Simulation summary

Q: What does SevenNet-0 (machine-learned potential) give for a neutral Si-on-Fe antisite in ε-FeSi in P213 (32-atom cell, Si-rich)?
A: The formation energy is -0.09 eV.

Task: estimate the PET-OMat-S (machine-learned potential) result for hexagonal Pd2Ge.
Answer: volume 15.4 Å³ per atom

Task: estimate the HSE06 result for a sheet of ZrTiSeS5 in Pm (1 layer) (remark: doubtful).
Answer: electron affinity 4.82 eV

Task: estimate the HSE06@PBE result for MoSeTe in R3m, rhombohedral.
Answer: calculated smallest direct gap 1.821 eV

Task: estimate the HSE03 result for a neutral O-site vacancy (next to 2 Zr) in ordered Hf0.5Zr0.5O2 in P-4m2, tetragonal (simulation box of 24 atoms).
Answer: calculated widest gap near the Fermi level 3.350 eV and calculated gap between filled and empty levels 1.830 eV

Task: estimate the LDA result for Li2AgPb in F-43m, cubic (remark: doubtful: it includes the strain energy of another functional's geometry).
Answer: formation energy -0.33 eV per atom

Q: What does PBEsol give for a neutral Mg antisite on the Cd site in ordered Mg0.5Cd0.5S in P3m1, trigonal (pure-element reservoirs, 36-atom supercell) (remark: doubtful: it includes the strain energy of another functional's geometry)?
A: The formation energy is -1.55 eV.

Task: estimate the PBEsol result for rhombohedral BiAlO3 in R3c.
Answer: calculated widest gap near the Fermi level 2.790 eV and calculated gap between filled and empty levels 2.790 eV